{"compound": "reaction Al(CH3CH(CH2)CH3)3* → Al(CH3CH(CH2)CH3)2* + CH3CH(CH2)CH3* on Al/Ni-terminated NiAl(110) precovered with 1.8 dmap per nm²", "system": "1.64 nm² cell, dmap: 1-dimethylamino-2-propoxide", "method": "harmonic transition-state theory on rev-vdW-DF2", "remark": "this method missed its lab check on clean surfaces' barriers; the layer rearranges into a higher form than its reference, and a lower one may exist; the search may have missed a lower arrangement of the layer; any barrier to entering the layer is left out; may be too fast, as any rise to the separated fragments isn't counted", "log₁₀ of the reaction probability per gas-surface collision at 300 °C, without blocking by the layer": -8.3}
{"compound": "hexagonal HfB₂", "space_group": "P6/mmm, no. 191", "system": "one N atom captured by the B monovacancy", "method": "RPBE on rescaled r2SCAN geometries", "remark": "not checked against measurements", "common logarithm of the vacancy content per matrix atom that puts half of the N in N–vacancy complexes at 100 °C": -37.7, "common logarithm of the vacancy content per matrix atom that puts half of the N in N–vacancy complexes at 400 °C": -21.2, "common logarithm of the vacancy content per matrix atom that puts half of the N in N–vacancy complexes at 800 °C": -13.6}